Calculations on Na2CN2 in C2/m, #12 with HSE06 yield a computed least direct gap of 4.72 eV.
With r2SCAN, we obtain for ordered ZnTe0.2Se0.8 in I-4, #82 a net magnetic moment of 0.0 μB/atom.
Calculations on LiNbO3-type MgSnO3 with r2SCAN yield a static dielectric constant of 11. Measurements on MgSnO3 (phase not stated) find a static permittivity of 33 (ceramic, 293 K, at 1 MHz).
Calculations on Rb2NaMnF6 in I4/mmm, #139 with HSE06 yield a formation energy of -2.9 eV/atom.
With r2SCAN, we obtain for KSrBAs2O8 in Cc, #9 a formation energy of -2.1 eV/atom.
With r2SCAN+rVV10, we obtain for wurtsalt ZnZrN2 in P3m1 a shear modulus of 89 GPa and a Young's modulus of 231 GPa.
Calculations on a (111) slab of Na4GaAl2Si3O12Cl in Cc, #9 with r2SCAN yield a surface energy of 1.1 J/m2.
With r2SCAN, we obtain for NdCd6 in P4/mmm, #123 a phonon-limited resistivity at 300 K of 54 μΩ cm.
Calculations on YAl3O6 in C2/c, #15 with r2SCAN yield a formation energy of -3.4 eV/atom.
Calculations on a (0001) slab of Li4Sn in R-3m, #166 with r2SCAN yield a surface energy of 0.5 J/m2.
Calculations on ZnBeTe2 in I-42d with MPB, on r2SCAN with the gap of HSE06 yield a shortest wavelength at which a waveguide's dispersion is anomalous of 673 nm.
With r2SCAN, we obtain for TiSn2O6 in P4_2/mnm, #136 a computed band gap of 2.2 eV.
With HSE06, we obtain for AlS in R3m, #160 a computed band gap of 2.2 eV.
Calculations on CuPN2 in I-42d with r2SCANh (remark: without LO-TO splitting) yield a highest zone-center phonon frequency of 1049 cm-1.
With r2SCAN+rVV10, we obtain for BiIn2Te3 in P-3m1, #164 a volume of 31 Å³/atom.
Calculations on the (103) surface of Ba3Y2O6 in I4/mmm with r2SCAN yield a surface energy of 0.8 J/m2.
Calculations on CsPrCdTe3 in Cmcm, #63 with Boltzmann equation in r2SCAN+rVV10 yield a share of the lattice thermal conductivity that is tunnelling between modes in r2SCAN with dispersion forces at 300 K of 8.52 %, a ratio of the best direction's lattice thermal conductivity to the worst's at 300 K by the Boltzmann equation in r2SCAN of 3.54, a lattice thermal conductivity in its worst direction at 300 K by the Boltzmann equation in r2SCAN of 0.39 W/(m K), a mean width of the phonons, as a share of their frequency, in r2SCAN with dispersion forces at 300 K of 2.5 % and a mean lattice thermal conductivity at 300 K by the Boltzmann equation in r2SCAN of 0.88 W/(m K).
With r2SCAN, we obtain for Sc2Zr3N4 in R-3m, #166 a volume of 13 Å³/atom.
With a learned potential, in random cells that it relaxed and DFT didn't, we obtain for Cu2ZnSiSe3S in P1, #1 (pair: Cu Zn) an ordering energy by a learned potential, in cells that it relaxed and DFT didn't of 21 meV per atom.
Calculations on a (01-15) slab of NaSn4Se8 in R-3m, #166 with r2SCAN+rVV10 yield a surface energy of 0.3 J/m2.
Calculations on Ti2PtGa in I4/mmm, #139 with r2SCAN yield a bulk modulus of 161 GPa.
Calculations on Cu4HfSe4 in I-42m, #121 with AMSET without the carriers' screening of phonons (r2SCAN's bands fitted to HSE06's, with spin-orbit coupling) yield a share of polar phonons in the pure crystal's scattering of electrons at 600 K of 90 %, a ratio of the best axis's peak power factor with electrons at 600 K by AMSET to the worst axis's at that doping of 2.0, a peak power factor with electrons at 600 K by AMSET along the best axis of 27.0 μW/(cm K²), a conductivity with 10¹⁹ electrons per cm³ at 600 K by AMSET of 86 S/cm and a mobility with 10¹⁹ electrons per cm³ at 600 K by AMSET of 53 cm²/(V s).
With anisotropic Eliashberg theory in r2SCAN, we obtain for eta-Nb3Ni2Si a superconducting temperature by anisotropic Eliashberg theory in r2SCAN, with any correction for spin-orbit coupling of 4.0 K.
With r2SCAN+rVV10, we obtain for Sc5P3 in P63/mcm a density of 3.70 g/cm³, an energy above competing phases of 10 meV/atom, a cohesive energy of 5.31 eV/atom and a states at Fermi level of 0.65 per eV per atom.